DFT results

1. ScNi₄As₂ (P4₂/mnm, tetragonal), point defect V_As[0], 28-atom supercell, referenced to the pure elements: r2SCAN-L (remark: doubtful: it includes the strain energy of another functional's geometry) defect formation energy 2.46 eV
2. InAl6Sb7 (R3m), neutral Sb vacancy (site 1 of 7), 42-atom cell, from the pure elements: PBEsol defect formation energy 3.33 eV
3. Hf3ZrRh2 (P4/mmm), neutral Rh vacancy, 24-atom cell, from the pure elements: PET-OMat-S (machine-learned potential) defect formation energy 2.61 eV
4. BiSb₅Se₆Te₃ (P1, triclinic), point defect V_Te[0] (next to 1 Bi and 5 Sb), 30-atom supercell, referenced to the pure elements: HSE06+D3(BJ) (remark: doubtful: it includes the strain energy of another functional's geometry) defect formation energy 1.76 eV